| crystal | space group | case | theory | remark | result |
|---|---|---|---|---|---|
| monoclinic Li₅ReO₅ (lithium rhenium oxide) | C2/m | (001) facet | DFT (r2SCAN) | - | surface energy γ 0.74 J m⁻² |
| cubic Pb₂Y₂O₇ (lead yttrium oxide) | Fd3̄m | - | DFT (r2SCAN) | - | enthalpy of formation -2.32 eV atom⁻¹ |
| orthorhombic Bi₃MgO₇ (bismuth magnesium oxide) | Pnma | - | DFT (r2SCAN) | - | calculated E_gap 0.00 eV |
| hexagonal AlTe (aluminum telluride) | P6₃/mmc | - | AMSET without the carriers' screening of phonons (r2SCAN's bands fitted to HSE06's, with spin-orbit coupling) | - | p-type Seebeck coefficient S (10¹⁹ cm⁻³, 600 K, AMSET) 294 uV/K; Fröhlich scattering rate for holes in the pristine material at 600 K 58.4 per ps |
| trigonal BiTiRuO₆ (bismuth titanium ruthenium oxide) | P312 | - | DFT (r2SCAN) | without scattering by spins | BTE-calculated LTC along the a axis at room temperature using r2SCAN 3.05 W m-1 K-1; phonon thermal conductivity along b at room temperature from r²SCAN Boltzmann transport calculations 3.05 W m-1 K-1; c-axis lattice thermal conductivity at room temperature from the Boltzmann transport equation with r2SCAN 2.30 W m-1 K-1; isotopically pure average lattice thermal conductivity at room temperature (r2SCAN, BTE) 2.80 W m-1 K-1; κ_L along the highest-κ direction at room temperature (r2SCAN, BTE) 3.05 W m-1 K-1 |
| tetragonal InSnBi intermetallic | I4₁md | wavelength: 555, thickness: 200 | DFT (PBEsol) | - | lowest of the three principal plasma energies 2.16 eV; ratio of the second-largest to the largest principal plasma energy 1; reflectivity at 555 nm 47 %; localised surface plasmon Q factor (−ε_1/ε_2) for 555 nm light 0.00; CIELAB lightness 74.8; a* 1 |
| cubic Cr₃Ge (chromium germanide) | Pm3̄n | - | DFT (r2SCAN) | - | volume 12.8 Å3/atom |
| tetragonal Hg₂Se₄Si | I4̄2m | - | r2SCAN+rVV10 | - | BTE-calculated LTC along the a axis at room temperature using r2SCAN 0.74 W m-1 K-1; phonon thermal conductivity along b at room temperature from r²SCAN Boltzmann transport calculations 0.74 W m-1 K-1; c-axis lattice thermal conductivity at room temperature from the Boltzmann transport equation with r2SCAN 0.79 W m-1 K-1; phonon mean free path at 50% cumulative lattice thermal conductivity at room temperature (BTE, r2SCAN) 47.4 nm; isotopically pure average lattice thermal conductivity at room temperature (r2SCAN, BTE) 0.76 W m-1 K-1; Γ_4ph/Γ_total of heat-carrying phonons at room temperature (r2SCAN, BTE) 26.5 % |
| Sr2IrO4 | I4/mmm | - | DFT (r2SCAN) | - | ρ 7.39 g/cc; energy relative to the most stable decomposition products 27 meV atom⁻¹; cohesive energy E_c 5.31 eV atom⁻¹; Fermi-level density of states 0.29 per eV per atom |
| monoclinic Hf₂Zr₃N₄ (hafnium zirconium nitride) | C2/m | - | DFT (r2SCAN) | - | bulk modulus B_0 228 GPa |
| trigonal Cl₂GeLa₂ | P3̄m1 | temperature: 900, bands: hse06, carriers: electrons, doping: 19 | r2SCAN's bands fitted to HSE06's (with spin-orbit coupling) | - | HSE06+SOC band gap of the bands used 0.74 eV |
| BaBi2O4 | C2/m | - | DFT (r2SCAN) | - | electronic part of the relative permittivity at the r²SCAN level 4.00 |
| Ho3PS2 | Immm | - | r2SCAN, with independent particles | - | imaginary refractive index k of the film at 365 nm 0.75; refractive index n of the film at 365 nm 2.40 |
| Zn3MoN4 | Pmn21 | - | derived from AMSET without the carriers' screening of phonons (r2SCAN's bands fitted to HSE06's, with spin-orbit coupling), and from the phonons' Boltzmann equation (r2SCAN) | - | ZT_max (p-type, T = 900 K, κ_ph scaled from 300 K) 0.036 |
| Ti2Sn3 | Cmce | - | DFT (r2SCAN) | - | enthalpy of formation -0.30 eV atom⁻¹ |
| rhombohedral Nb₂VC₂ (niobium vanadium carbide) | R3m | spin-orbit: if heavy | DFT (r2SCAN) | - | minimum over directions of the phonon-limited resistivity ρ at room temperature (r2SCAN, with SOC correction if any) 16.39 micro-ohm cm; resistivity anisotropy ρ_max/ρ_min (r2SCAN, with any spin-orbit correction) 1.17; r2SCAN Ziman electron-phonon resistivity at 77 K, SOC-corrected where applicable 1.40 micro-ohm cm; (1/ρ)(dρ/dT) of the phonon-limited resistivity at room temperature in r2SCAN with any SOC correction 0.457 % per K; Drude relaxation time at room temperature (r2SCAN, with any spin-orbit correction) 11.8 fs; Drude plasma energy at the r2SCAN level, with any correction for the spin-orbit interaction 4.79 eV |